First-principles data

α-cristobalite SiO2(101) with 4.9 single silanols per nm², band of the O-H stretch of weakly hydrogen-bonded OH bonded to Hf and Si (one mode per cell) at the reacting site after the step Hf-O-H* + TiCl4 → Hf-O-TiCl3* + HCl (earlier: HfCl4 binds at O-H and loses Cl as HCl, then H2O replaces the grafted group's Cl with OH, releasing HCl (three times)), 1.6 nm² cell / PBEsol (remark: not checked against measurements; the product may have lower forms; rough, from few k-points) / IIR per cell (in-plane, x + y): 440 km/mol
reaction Ni(tmeda)Cl2* → Ni(tmeda)Cl* + Cl* on Al/Ni-terminated NiAl(110) precovered with 5.5 C2H5 per nm², 1.64 nm² cell, tmeda: tetramethylethylenediamine / harmonic transition-state theory on optB88-vdW//rev-vdW-DF2 (remark: the same calculation in rev-vdW-DF2 missed its lab check on clean surfaces' barriers; the layer has a lower arrangement that the search missed; the saddle has no imaginary mode on a rigid slab; the layer rearranges into a higher form than its reference, and a lower one may exist; the search may have missed a lower arrangement of the layer; any barrier to entering the layer is left out; may be too fast, as any rise to the separated fragments isn't counted) / log₁₀ of the reaction probability per gas-surface collision at 300 °C, without blocking by the layer: 0.0
a free-standing (100) film of 8 cation layers cut from tetragonal (P42/nmc) ZrO2, indexed on a 3.6 × 3.6 × 5.2 Å cell, with 1 NH3 taken up on each face per 37 Å² cell / r2SCAN+rVV10 (remark: not checked against measurements; it may have no barrier to the lower form; only metastable) / expansion (+) or contraction (−) of the 1–2 cation layer spacing relative to bulk (numbering starts at the outermost layer, both faces averaged): -20.4 % / expansion (+) or contraction (−) of the 2–3 cation layer spacing relative to bulk (numbering starts at the outermost layer, both faces averaged): 15.7 % / expansion (+) or contraction (−) of the 3–4 cation layer spacing relative to bulk (numbering starts at the outermost layer, both faces averaged): -9.7 % / expansion (+) or contraction (−) of the 4–5 cation layer spacing relative to bulk (numbering starts at the outermost layer, both faces averaged): 9.5 %
monoclinic indium aluminum nitride (InAl7N8) (Cm, No. 8), palladium atom occupying an indium lattice site (PdIn), ordered alloy / HSE06 / ZPL energy for hole capture by the -1 charge state: 2.54 eV / reorganisation energy λ for hole capture by a centre of charge -1: 0.50 eV / mean phonon energy Eph for capture of a hole by the -1 charge state: 77 meV / lower limit of the Huang-Rhys parameter for hole capture at q = -1: 6.5 / classical activation barrier to radiationless hole capture at a centre of charge -1: 2.11 eV / free-to-bound emission peak (radiative hole capture, initial q = -1): 2.05 eV
dissociation of adsorbed MoBr2 into adsorbed MoBr and Br on Mo/Si-terminated tetragonal MoSi2(110) / RPBE//rev-vdW-DF2 / activation energy (Ea) relative to the adsorbed reactant state: 1.07 eV
ferroelectric orthorhombic HfO2, carbon-zirconium pair (CO–ZrHf), charge +1, at a 4-fold site of O, C1 symmetry, local vibrational mode: the only one, mainly a stretch of O-C / PBEsol at r2SCAN's lattice (remark: its lab check passed, but had no case like this) / harmonic frequency: 961 cm^-1
In atom inserted into amorphous Ru46W28N26, largest interstitial voids as initial sites, relaxed, arithmetic mean over sites / r2SCAN (remark: this method missed its lab check; a learned potential made the glass; other atoms move most in some hops; single hops understate the barrier to diffusion) / lowest single-hop migration barrier: 2.19 eV
the reaction SiH2Cl2* → SiHCl2* + H* on Si-terminated CoSi2(111) precovered with 2.7 Me-amd per nm², 1.49 nm² cell, Me-amd: N,N'-dimethylacetamidinate / harmonic transition-state theory on rev-vdW-DF2 (remark: this method missed its lab check on clean surfaces' barriers; the layer has a lower arrangement that the search missed) / lg(k_fwd/s⁻¹) at 200 °C: 11.1 / lg(k_fwd/s⁻¹) at 300 °C: 11.2 / lg(k_fwd/s⁻¹) at 400 °C: 11.4
a-In–Ga–Zn–O with cation ratio In:Ga:Zn = 2:3:1, In atom (bonded to 6 O; 3.69 Å from the defect) at interstitial H (charge -1; as a hydroxyl; nearest metals In at 2.6 Å, Ga at 2.8 Å, In at 2.9 Å, Ga at 3.0 Å and In at 3.1 Å) / r2SCAN (remark: not checked against measurements; a learned potential made the glass; metals trap two of the electrons, and in HSE06 such forms are almost never as stable as charge +1; includes a lasting rearrangement of the glass; without the cell's charged background, about 0.2 eV higher per unit of positive charge; with the core hole its sign may differ) / In 1s BE shift (initial state only) vs. mean In BE of the defect-free film: -0.27 eV / ΔEB(In 1s, initial state) with respect to the same site in the defect-free cell: 0.20 eV
cubic Y2O3 (Ia-3, No. 206), calcium atom occupying an yttrium lattice site (CaY), q = -1, Y site (6 × O, 2.28 Å) / r2SCAN (remark: such values missed their lab check) / O 1s binding-energy shift from the defect-free crystal in the initial-state approximation (average of 6 atoms 2.4 Å from the defect center): -0.55 eV
hexagonal tantalum silicide (TaSi2) (P6_222, No. 180), vacancy-assisted scandium migration, substituting for Ta, as a complex with a vacant Ta site / PBEsol on r2SCAN geometries (remark: the same calculation in r2SCAN missed its lab check; an upper bound) / Q at fixed vacancy concentration: 5.62 eV
hydroxylated bixbyite In2O3(111), with 3.4 bridging OH per nm², reaction O-H* + SiCl4 → O-SiCl3* + HCl (first ligand exchange), 1.78 nm² cell / RPBE//r2SCAN+rVV10 (remark: not checked against measurements; includes a rearrangement of the surface) / ΔE_ads of the pre-reaction complex (negative when bound): 0.08 eV
dissociation of adsorbed Rh(acac)(CO)2 into Rh(acac)(CO)* and CO* on rhodium(211) bearing a NH precoverage of 7.9 nm⁻², 1.78 nm² cell, acac: acetylacetonate / RPBE//rev-vdW-DF2 (remark: the barrier may be too high, as the path starts above the reactants' lowest state; the layer rearranges into a higher form than its reference, and a lower one may exist; it binds differently on the clean surface) / ETS(covered) − ETS(clean), both relative to the gas phase: 2.19 eV
Si, gold-selenium pair (AuSi–SeSi), Q = 0, S = 1/2, point group ~Cs / PBEsol on HSE06 geometries (remark: not a gapped ground state in this method; sensitive to the k-mesh) / N↑ − N↓ summed over all Au atoms: 0.15 electrons / N↑ − N↓ summed over all Se atoms: 0.01 electrons / N↑ − N↓ summed over all Si atoms: 0.84 electrons
GaSb (space group F-43m) doped with C to 1.1×10²¹ cm⁻³ (6.25% substitution of Ga), periodic doping, neutral charge state, lattice vectors held at pristine r2SCAN+rVV10 values, SOC off / TASK on r2SCAN geometries (remark: not checked against measurements; its carriers are neither clearly free nor bound; the conduction band edge is ill-defined) / change in energy on doping of the lowest level arising from the conduction band edge splitting: -1.021 eV / CB-edge spectral weight in the lowest split level: 53 % / change in energy on doping of the second-lowest level arising from the conduction band edge splitting: 0.671 eV / spectral weight of the second-lowest level formed by splitting of the conduction band edge Ec: 33 % / shift of the third-lowest component of the split CBM relative to the undoped CBM: 1.016 eV / spectral weight of the third-lowest split conduction-band-edge level: 10 %
alpha-Al2O3 (R-3c), Ge on Al's site next to Zn on Al's site, charge +1, spin 1/2, about C1 symmetry, nucleus: Zn with 6 O at 1.92 to 2.18 Å, part of the defect, 2.08 Å from the atom with the most spin / HSE06 (remark: the isotropic part lacks core polarization) / isotropic part of the zinc-67 hyperfine coupling: -71.5 MHz / axial hyperfine parameter b(⁶⁷Zn) (where A∥ = a + 2b): -18.8 MHz
non-polar orthorhombic (Pbcn) HfO2 with Y on 6.25% of the cation sites and compensating vacancies on 1.56% of the O sites, with the dopants filling adjacent cation planes in turn, normal to the polar phase's c axis, no external stress, supercell composition Hf30Y2O63 / r2SCAN+rVV10 (remark: not checked against measurements) / ΔE vs. Pca2_1: 80.3 meV per formula unit
bare Cu(100), ordered monolayer of the alcohol C18H38O (R-OH → RO* + ½ H2, R = octadecyl), 4.51 molecules per nm², 2 per cell / BEEF-vdW on rev-vdW-DF2 geometries (remark: not checked against measurements) / grafting energy per molecule from the vapour onto the ungrafted surface (favourable when negative): -1.36 eV / surface work function prior to functionalisation: 4.73 eV
supported Cu_4 cluster on bare RuO2(110), putative global minimum, unreacted with the surface / r2SCAN+rVV10 (remark: this method missed its lab check; the slab's magnetism may be an artefact) / Eb/n relative to isolated adatoms (positive = attractive): 0.78 eV / detachment energy of one atom to an isolated adatom: 1.28 eV
hydroxylated wurtzite ZnO(0001) (5.6 bridging OH/nm²), Si atom (in H8NSi3; bonded to 4 H and N) of reacted trisilylamine (split into H8NSi3 (on O and Zn) and H (on Zn)), coverage 0.92 × 10¹⁴ cm⁻² / r2SCAN ΔSCF on r2SCAN+rVV10 geometries (remark: its lab check passed, but had no case like this; the slab has an unscreened polarization field; the slab's own field lowers the top's lines by roughly 0.2 eV against the substrate's; other products may be lower) / EB(Si 2p3/2) (adsorbate-free surface E_vac = 0, calibrated to one experimental line): 104.04 eV
4H-SiC, complex formed by a vanadium atom occupying a silicon lattice site and a silicon-site vacancy, hexagonal and quasi-cubic Si sites, net spin 0 μB at charge +1 and 1 μB at charge 0, metastable configuration at charge +1 / HISS (remark: the same atoms are lower as another defect; the spin is unsure; may be a broken-symmetry spin state; a lower electronic state was found; such values missed their lab check) / vertical emission energy for radiative capture of an electron by the defect in charge state +1: 3.19 eV / E_abs for hole photoemission to the valence band from q = +1 (vertical): 0.49 eV
initially clean Ge(100)-p(2×2) (asymmetric dimers) with 0.8 HCl/nm² added, recoil ejection of H from the surface, 1.28 nm² slab at 0 K, H launched at 3.266 eV along the outward normal from 0.52 Å below the top atom, 1 bond to substrate Ge, single run / r2SCAN molecular dynamics / instantaneous restoring force experienced by H at time 2.28 fs: 2.67 eV/Å / instantaneous restoring force experienced by H at time 5.35 fs: 2.13 eV/Å / instantaneous restoring force experienced by H at time 10 fs: 0.66 eV/Å / instantaneous restoring force experienced by H at time 16.69 fs: 0.26 eV/Å
reaction SiH3N(CH3)2* → SiH2N(CH3)2* + H* on Si-terminated IrSi(011) (axes b < a < c) precovered with 3.8 PF3 per nm², in-plane cell area 1.57 nm² / harmonic transition-state theory on RPBE//rev-vdW-DF2 (remark: the layer rearranges into a higher form than its reference, and a lower one may exist; may be too fast, as any rise to the separated fragments isn't counted; the reactant is unbound in this method, so this means little) / lg(k_fwd/s⁻¹) at 200 °C: 8.1 / lg(k_fwd/s⁻¹) at 300 °C: 8.8 / lg(k_fwd/s⁻¹) at 400 °C: 9.4
transition state in the aqueous cleavage of the Ti-O bond of Ti(OSiH3)2(OH)-OSiH3 (a cluster model of a silicate of Ti) by water, 3 further explicit waters, in pure water, hydrolysis; at this point: Ti-O breaks / B3LYP-D4/C-PCM / r(Ti–O_leaving): 2.834 Å / imaginary frequency (absolute value): 56 cm^-1
oxygen vacancy point defect in non-crystalline SnO2, site-averaged / r2SCAN + transition-state theory (remark: a learned potential made the glass; not checked against measurements; leaves out hops that are too fast for the theory, which lowers the mean) / log10(k/s⁻¹) for the lowest-barrier vacancy jump at 100 °C, q = +2: 2.4 / log10(k/s⁻¹) for the lowest-barrier vacancy jump at 250 °C, q = +2: 5.5 / log10(k/s⁻¹) for the lowest-barrier vacancy jump at 400 °C, q = +2: 7.1
Ruddlesden-Popper phase Ba4Hf3O10, (001) film, 0% epitaxial strain, I4/mmm phase, ideal RP cell axes, a ≤ b / PBEsol (remark: not checked against measurements; its symmetry isn't settled) / a-axis length: 4.158 Å / cell length b: 4.158 Å / c: 29.940 Å / volume per formula unit: 258.77 Å³ / average bond angle at the anions bridging octahedra: 179.2 deg
bilayer WSSe at the midpoint between AbA/BcB and AbA/CaC stacking (bottom layer Se-W-S, top layer S-W-Se, read upward), vertical pressure Pz = 2 GPa, site labels in bottom-up order, uppercase anions / rev-vdW-DF2 (remark: not checked against measurements; sensitive to the choice of valence shells) / stacking energy (enthalpy) relative to AbA BcB: 29.02 meV per unit cell / van der Waals gap (distance between facing atomic planes): 2.919 Å
edge-site Si(OH)-H Si-H oxidation on a ten-atom H-terminated silicon cage (Si(100) cluster model) by H2O2 with HF, aqueous, 3 additional explicit water molecules, 1 M preassociated etchant, stepwise oxidation / PBE0-D3(BJ)/SMD//B3LYP-D4 (remark: this method missed its lab check) / Gibbs free energy of the reactant complex relative to the separated reactants at 25 °C: 19.1 kJ/mol / G_rel of the 1st TS (Si–O formation with 2-fold H transfer, 25 °C, separated reactants as reference): 71.9 kJ/mol / free energy ΔG of the reaction intermediate referenced to infinitely separated reactants (adduct, 25 °C): 62.0 kJ/mol / ΔG of TS2 relative to the separated reactants (H–O formation, Si–H and O–O cleavage, 2 H transfers, 25 °C): 86.2 kJ/mol / G_rel of the product complex (25 °C, reference: infinitely separated reactants): -424.6 kJ/mol
reaction Ru(Me-amd)2(CO)2* → Ru(CH3NC(CH3)NCH2)(Me-amd)(CO)2* + H* on Ru(0001) precovered with 5.7 NH per nm², 1.59 nm² cell, Me-amd: N,N'-dimethylacetamidinate / rev-vdW-DF2 (remark: this method missed its lab check on clean surfaces' barriers; the clean surface was searched harder than the layer) / ETS(covered) − ETS(clean), both relative to the gas phase: 1.38 eV
In migration along the Ti-terminated Cu(111)/TiN(111) coincidence interface, 4:3 coincidence cell, rotation angle 30°, TiN strained by -2.4% and -2.4% / r2SCAN (remark: this method missed its lab check; an idealized interface; may depend on the cell's width) / segregation energy relative to the most stable site in bulk Cu (negative = favourable): -0.15 eV
hexagonal Co (P6_3/mmc, No. 194), P bound to a monovacancy, ferromagnetic host with equilibrated vacancies, in 1 bar PH3 + 1 bar H2, compound phases excluded / r2SCAN on rescaled RPBE geometries (remark: not checked against measurements; this functional tends to overestimate metals' moments; beyond the dilute limit, so only a formal value) / log₁₀ ceq (dissolved P atoms per host atom, T = 100 °C): 9.2 / log₁₀ ceq (dissolved P atoms per host atom, T = 400 °C): 5.8 / log₁₀ ceq (dissolved P atoms per host atom, T = 800 °C): 4.4
a P vacancy near the interface of Al2O3 on In-terminated InP(001), 1.9 Å into the InP from interface 2, the lower cation-terminated (001) face of InP against Al2O3, at a site bonded to 4 In / HSE06 (remark: one site in one model; the defect moves or rebonds away from this site; includes a wider rearrangement of the stack; this method missed its lab check) / U_eff = E(q+1) + E(q−1) − 2E(q) at q = +2: -0.15 eV / U_eff = E(q+1) + E(q−1) − 2E(q) at q = +1: 0.74 eV / U_eff = E(q+1) + E(q−1) − 2E(q) at q = 0: 0.18 eV